First-principles data

r2SCAN predicts that Ru at the Σ7 (321)[-111] symmetric tilt grain boundary in fcc Ir (substituting for Ir, 1.21 solute atoms per nm²) (remark: the solute's site lies off the boundary plane) has a shortest Ru-Ir distance of 2.59 Å, a Bader charge of the Ru solute of 0.38 e and an expansion normal to the boundary, relative to the clean one of -0.01 Å.